DFT results

At the r²SCAN level, H trapped at a vacancy of N in Ta2N (P-31m) (the lowest of the inequivalent N sites) (remark: not checked against measurements) shows a log₁₀(N_vac/N_host) for a trapped H fraction of 0.5 at T = 100 °C of -9.8, a log₁₀(N_vac/N_host) for a trapped H fraction of 0.5 at T = 400 °C of -5.6 and a log₁₀(N_vac/N_host) for a trapped H fraction of 0.5 at T = 800 °C of -3.7.
According to r²SCAN, hydrogen trapped by the aluminum vacancy in Al₃Nb (I4/mmm) (the lowest of the inequivalent Al sites) (remark: not checked against measurements; it has a very soft mode at the vacancy, so its vibrations are rough) has a log₁₀(N_vac/N_host) for a trapped H fraction of 0.5 at T = 100 °C of -13.2, a log₁₀(N_vac/N_host) for a trapped H fraction of 0.5 at T = 400 °C of -7.8 and a log₁₀(N_vac/N_host) for a trapped H fraction of 0.5 at T = 800 °C of -5.4.
At the r²SCAN+rVV10 on rescaled r²SCAN geometries level, hydrogen trapped by the nitrogen vacancy in Ti₂CN (I4₁/amd) (remark: not checked against measurements) shows a log₁₀(N_vac/N_host) for a trapped H fraction of 0.5 at T = 100 °C of -31.9, a log₁₀(N_vac/N_host) for a trapped H fraction of 0.5 at T = 400 °C of -17.7 and a log₁₀(N_vac/N_host) for a trapped H fraction of 0.5 at T = 800 °C of -11.2.